DFT results

* Ca4MgAu (F-43m), silver incorporated on the magnesium sublattice, sublattice concentration 1/4: HSE06 hybrid DFT substitution energy E_sub -0.2 eV
* AgAlO2 (Pna21), Co substituting for Ag, 1 in 8: r2SCAN meta-GGA substitution energy E_sub 0.4 eV
* WSnO4 (P213), aluminum incorporated on the tin sublattice, sublattice concentration 1/4: DFT (PBEsol) substitution energy E_sub -0.5 eV
* CaVB4 (P6/mmm), manganese incorporated on the vanadium sublattice, sublattice concentration 1/4: TPSS (remark: doubtful: it includes the strain energy of another functional's geometry) substitution energy E_sub 1.7 eV
* Ca6Sn2NS (Fm-3m), aluminum incorporated on the tin sublattice, sublattice concentration 1/8: PET-MAD-S 1.6 (machine-learned potential) substitution energy E_sub 1.9 eV
* Sn2S3Te (P3m1), bismuth incorporated on the tellurium sublattice, sublattice concentration 1/4: r2SCAN+rVV10 (remark: doubtful: it includes the strain energy of another functional's geometry) substitution energy E_sub 0.2 eV
* Nb6MoRu (I4/mmm), iridium incorporated on the ruthenium sublattice, sublattice concentration 1/4: r2SCAN meta-GGA substitution energy E_sub -0.6 eV
* Mg3Cd2ZnTe6 (P-4m2), bismuth incorporated on the tellurium sublattice (site 2 of 3), sublattice concentration 1/24: DFT-LDA (remark: doubtful: it includes the strain energy of another functional's geometry) substitution energy E_sub 2.1 eV
* CaTiO3 (Imma), phosphorus incorporated on the oxygen sublattice (4-fold site), sublattice concentration 1/24: SevenNet-0 (machine-learned potential) substitution energy E_sub 6.9 eV
* Sc2AgSi2 (P4/mbm), zirconium incorporated on the scandium sublattice, sublattice concentration 1/12: r2SCAN meta-GGA (remark: doubtful: it includes the strain energy of another functional's geometry) substitution energy E_sub -0.1 eV
* SrRh2As2 (P21/c), lanthanum incorporated on the strontium sublattice, sublattice concentration 1/8: DFT (PBEsol) substitution energy E_sub -0.4 eV
* AgBiF4 (I41md), tin incorporated on the bismuth sublattice, sublattice concentration 1/4: AM05 (remark: doubtful: it includes the strain energy of another functional's geometry) substitution energy E_sub 0.5 eV
* Pd2AuGa2 (P4/mbm), zinc incorporated on the gold sublattice, sublattice concentration 1/6: r2SCAN meta-GGA substitution energy E_sub 0.1 eV
* Na2AgP (Cmcm), K substituting for Na, 1 in 16: HSE06 hybrid DFT (remark: doubtful: it includes the strain energy of another functional's geometry) substitution energy E_sub 0.3 eV
* Cs3LaI6 (P42/m), yttrium incorporated on the lanthanum sublattice, sublattice concentration 1/4: DFT (PBEsol) substitution energy E_sub 0.2 eV
* Cu3AsSe4 (P-43m), Sb substituting for As, 1 in 8: PET-OMAD-S (machine-learned potential) substitution energy E_sub -0.3 eV